First-principles data

Task: estimate the r2SCAN molecular dynamics result for the recoil ejection of SiH3 from the surface of Si(110), with one H on each top Si atom, then modified (added H: 9.6 per nm²) (kick along the outward normal to the group SiH3 as a whole, which has 1 Si-Si bond to the surface and whose Si lies 2.44 Å below the highest atom, 1.25 nm² cell at 0 K, one trajectory after a recoil of 8.292 eV).
Answer: surface-normal KE of SiH3 at 53.9 fs 5.86 eV, surface-normal KE of SiH3 at 62.84 fs 5.21 eV, surface-normal KE of SiH3 at 71.94 fs 4.46 eV, surface-normal KE of SiH3 at 82.04 fs 3.66 eV, surface-normal KE of SiH3 at 92.64 fs 3.02 eV and surface-normal KE of SiH3 at 104.45 fs 2.54 eV